Calculated properties

O interstitial near the amorphous SiO2/amorphous InGaZnO4 interface, 2.9 Å into the amorphous InGaZnO4 from interface 2, bonded to 2 O + 1 Zn at charge +2, bonded to 1 In + 1 Si + 2 Zn at charge -2
functional: HISS
remark: one site in one model; its depth differs with its charge; the same calculation in HSE06 missed its lab check
transition level above valence band of amorphous InGaZnO4 (+2/+1): 1.11 eV
transition level above valence band of amorphous InGaZnO4 (+1/0): 1.60 eV

near-interfacial V_O defect with one N atom added, a-Al2O3 on a-InGaZnO4, distance from interface 1 into the amorphous InGaZnO4: 1.5 Å
functional: HISS
remark: one site in one model; the glass itself may hold the carrier; includes a wider rearrangement of the stack; the same calculation in HSE06 missed its lab check
transition level above valence band of amorphous InGaZnO4 (+1/-1): 2.60 eV